Computed values

formula  space group  case  theory  remark  electron work function [eV]  observed
Si-doped Mo(110) with 0.25 ML Si substituted in the surface layer  -  -  GGA-PBEsol  the added element's arrangement is assumed  4.55  -
trigonal Ni2Al3  P-3m1, #164  (01-11) surface plane, outer planes as cut: Al/Al/Ni/Al at depths of 0.0/1.1/1.4/1.9 Å, axes: 4.0 × 4.0 × 4.9 Å  rev-vdW-DF2  not checked against measurements  4.66  -
NiSi  Pnma  (102) surface, outer planes as cut: Si/Si/Ni/Si at depths of 0.0/0.1/0.3/0.4 Å, axes: 5.2 × 3.4 × 5.6 Å  rev-vdW-DF2  not checked against measurements  4.86  NiSi (Pnma): work function = 4.82 eV
Ni-doped Ta(110) with 0.25 ML Ni substituted in the surface layer  -  -  r²SCAN+rVV10  the slab's magnetism may be an artefact; the added element's arrangement is assumed  4.49  -
orthorhombic HfSi  Pnma, #62  (111) surface plane, outer planes as cut: Si/Hf/Si/Hf at depths of 0.0/0.7/0.8/1.1 Å, axes: 6.9 × 3.8 × 5.2 Å  optB88-vdW//rev-vdW-DF2  not checked against measurements  4.43  -
Cu  Fm-3m  (7 -1 1) surface, unreconstructed, vicinal to (100)  RPBE on rescaled PBEsol geometries  not checked against measurements  4.26  -
tetragonal CuAl2  I4/mcm, #140  (111) surface plane, outer planes as cut: Al/Al2/Al/Cu2 at depths of 0.0/0.6/1.2/1.4 Å, axes: 6.0 × 6.0 × 4.9 Å  optB88-vdW//rev-vdW-DF2  not checked against measurements  4.33  -
Ir  Fm-3m  (221) surface, unreconstructed, vicinal to (111)  r²SCAN+rVV10 on rescaled PBEsol geometries  not checked against measurements  5.27  Ir (phase not stated): work function = 5.4 eV (Richardson work function, thermionic emission)
hexagonal Pd2Si  P-62m, #189  (20-21) surface plane, outer planes as cut: Pd/Pd2Si/Si/Pd at depths of 0.0/0.1/0.4/0.5 Å  rev-vdW-DF2  not checked against measurements  4.93  Pd2Si (P-62m): work function = 5.1 eV
W  Im-3m  (320) surface, unreconstructed, vicinal to (110)  RPBE on rescaled PBEsol geometries  not checked against measurements  4.35  work function = 4.4 eV ((320) face)
cubic Mo3Al  Pm-3n, #223  (211) surface plane, outer planes as cut: Mo2/Al2Mo2/Mo2/Mo2 at depths of 0.0/0.5/1.0/2.0 Å  r²SCAN+rVV10//rev-vdW-DF2  not checked against measurements  4.37  -
TiN  Fm-3m  (3 -1 1) surface, unreconstructed, vicinal to (100), lowest-energy edge termination in PBEsol at midway chemical potentials, whose least coordinated atom is N with 3 neighbours, with 0.5 more N atoms per period than the crystal and its terraces would have  LDA on rescaled PBEsol geometries  not checked against measurements  4.80  -